{"compound": "adsorbate-free W(110)", "system": "surface W atom (bonded to 10 W, and to O and N of the adsorbate; 0.1 Å above the adsorbate-free surface's top heavy atom) beside intact adsorbed NO, coverage 0.88 per nm²", "method": "r2SCAN on r2SCAN+rVV10 geometries", "remark": "at best metastable, as a reacted form is lower", "Bader charge on W in the ground state [e]": 0.54, "Bader atomic charge q(W) in the core-hole final state, hole charge counted [e]": -0.01}